First-principles data

PBEsol predicts that LaYO3 [C2/m] has a volume of 14.7 Å³ per atom.
PBEsol gives Cs2LiIrCl6 [P-3m1] an elastic constant C33 of 29.23 GPa, an elastic constant C44 of 3.29 GPa, a Poisson's ratio (Hill average) of 0.281, a longitudinal speed of sound in a polycrystal of 2.278 km/s, a transverse speed of sound in a polycrystal of 1.258 km/s and an elastic Debye temperature of 139.9 K.
AM05 gives MgScZnSn [F-43m] a density of states within about 0.2 eV of the Fermi level of 0.764 states/eV per atom and a mean Fermi velocity of 5.000 10⁵ m/s.
MS2 gives Sr2Ir2GaGe [P4mm] a density of states within about 0.2 eV of the Fermi level of 0.511 states/eV per atom.
vdW-DF-cx predicts that Cd5SSe3Te [I4mm] has a formation energy of -0.47 eV per atom.
PBEsol predicts that NaLi2Tl2Br5 [Cm] has a volume of 27.7 Å³ per atom.
r2SCAN gives Nb11Ru [Immm] a lowest optical phonon at the zone centre (negative if imaginary) of 112.6 cm⁻¹.
r2SCAN gives TaPO5 [P4/nmm] (on the lattice of TaSbO5) a lowest optical phonon at the zone centre (negative if imaginary) of 81.55 cm⁻¹, a mean electronic relative permittivity of 3.933, a long-wavelength refractive index (mean over directions) of 1.983 and a birefringence (extraordinary less ordinary index) of 0.034.
HSE06 gives Mg3ZnTe4 [Cm] a calculated band gap of 2.58 eV.
PET-OMAD-S (machine-learned potential) gives GaAlSe3 [R3c] a shear modulus (Hill average) of 29.52 GPa, a Young's modulus (Hill average) of 78.39 GPa, an elastic constant C11 of 127.3 GPa, an elastic constant C12 of 59.12 GPa, an elastic constant C13 of 46.06 GPa and an elastic constant C33 of 125.8 GPa.
PET-OMAD-S (machine-learned potential) gives BaPtGa3 [I4mm] a shear modulus (Hill average) of 26.57 GPa, a Young's modulus (Hill average) of 70.36 GPa, an elastic constant C11 of 99.85 GPa, an elastic constant C12 of 31.56 GPa, an elastic constant C13 of 59.34 GPa and an elastic constant C33 of 113.9 GPa.
r2SCAN gives MgZnHgO3 [P2/m] (uniaxial [001] strain of -1%) a static dielectric constant of 13.6.